r2SCAN+rVV10 gives Ta on the Ti site in A15 Ti3Ir (space group Pm-3n) (substitution level 1/24) an energy of substitution of 0.1 eV.